r2SCAN meta-GGA run on Ga₁₅Ir₂₄MgLa₈ (Cmm2), NSP calculation finished: density = 13.27 g/cc, cohesion energy = 5.87 eV atom⁻¹, density of states at the Fermi energy = 0.584 per eV per atom
r2SCAN meta-GGA run on Sc4N3 (R-3m) finished: cell volume per atom = 13.4 Å³/atom
r2SCAN+rVV10 run on GaAs (I4/mmm) finished: bulk modulus B = 60 GPa [observed: GaAs (F-43m): bulk modulus = 74.8 GPa (single crystal, 300 K, from single-crystal elastic constants)]
r2SCAN+rVV10 run on MnNaAsO₄ (Pnma) finished: maximum magnetic moment on an individual atom = 4.15 μB, Js = 0.00 T, energy by which FM order is favored over the best competing order = -24 meV per magnetic atom
a search for surface states (r2SCAN+rVV10) run on SnZnAg₂SeS₃ (Cm) (remark: may differ on a face or cut of like energy; a learned potential puts a cut that couldn't be used 0.11 J/m² lower) finished: calculated extent of unoccupied surface states into the band gap = 0.00 eV, calculated band gap narrowing due to occupied surface states = 0.00 eV, calculated portion of the bandgap spanned by surface states = 0.00 eV
RPBE run on PtS(121) surface (P4₂/m) finished: adsorption energy of atomic hydrogen at the GGA-RPBE level = -0.29 eV, adsorption energy of OH calculated with the RPBE functional = 0.56 eV, ΔE(*H) − ΔE(*OH) (GGA-RPBE) = -0.85 eV
r2SCAN meta-GGA run on SnSc₂Te₄ (C2/m) finished: bulk modulus B = 37 GPa
an estimate of the branch point (r2SCAN) run on Ga₂MgSiN₄ (Pmn2₁) finished: charge neutrality level (CNL) measured from the top of the valence band = 2.44 eV
G0W0 from r2SCAN run on Ga₂Te₃ (Cc), start: r²SCAN finished: lowest direct Eg^QP (G0W0 from r2SCAN) = 1.80 eV, Eg,dir − Eg (G0W0 on r2SCAN) = 0.20 eV
r2SCAN meta-GGA run on AlGa₂Fe₆(0001) surface (P3̄m1), slab: large finished: adsorption energy E_ads of O at the r2SCAN level = -0.509 eV
r2SCAN meta-GGA run on Pb₅P₃O₁₂F (P6₃/m) finished: density = 7.08 g/cc, ΔE vs. competing phases = -13 meV/atom, cohesion energy = 4.94 eV atom⁻¹
r2SCAN meta-GGA run on Sn₇Be₈TiAs₁₆(100) surface (I4̄) finished: specific surface energy = 0.84 J/m2